Simulation summary

quartz (SiO2) [P3_221, #154], interstitial boron atom (B_i), charge +1, atom: Si with 3 O at 1.61 to 1.66 Å and 1 Si at 2.33 Å, 2.4 Å from the defect / r2SCAN meta-GGA (remark: the vacancy's electrons may be shared out unevenly) / QTAIM atomic charge of Si in the ground state: 2.31 e / Bader charge difference Δq of Si (defective minus pristine crystal): -0.92 e
gaseous ZnMe(SH), name: methyl(sulfanyl)zinc / binary-encounter-Bethe (BEB) theory on Hartree-Fock orbitals with an ωB97M-V threshold (remark: not checked against measurements) / total electron-impact ionization cross section at 70 eV: 9.88 Å² / total electron-impact ionization cross section at 100 eV: 9.51 Å² / total electron-impact ionization cross section at 200 eV: 7.59 Å² / total electron-impact ionization cross section at 500 eV: 4.64 Å² / total electron-impact ionization cross section at 1000 eV: 2.90 Å²
InGaZnO4 [P2/m, #10], tungsten–vacancy complex (W_In–V_In), Ga and Zn ordered in rows, charge +1, spin 1/2, on the In site with 6 O at a mean 2.19 Å and the In site with 6 O at a mean 2.19 Å, about C1 symmetry, nucleus: In with 6 O at 2.12 to 2.25 Å, 2.22 Å from the atom with the most spin / DD-PBE0 on HSE06 geometries (remark: the isotropic part lacks core polarization) / Fermi contact hyperfine parameter a of ¹¹⁵In: -82.9 MHz / anisotropic ¹¹⁵In hyperfine interaction constant b (A∥ = a + 2b): -2.19 MHz
clean w-ZnO(10-10), ligand transfer O* + NbF5 → O-NbF4* + F*, which hands F to a top Zn atom (originally bonded to 3 O), simulation cell with a 1.34 nm² cross-section parallel to the surface / r2SCAN+rVV10 / interatomic F-Zn distance in the activated complex (bond made by the reaction): 1.82 Å / interatomic Nb-O distance in the activated complex (bond made by the reaction): 1.90 Å / Nb-F separation at the saddle point (bond broken in the reaction): 3.05 Å / ν_imag of the transition state (lower bound): 90 cm⁻¹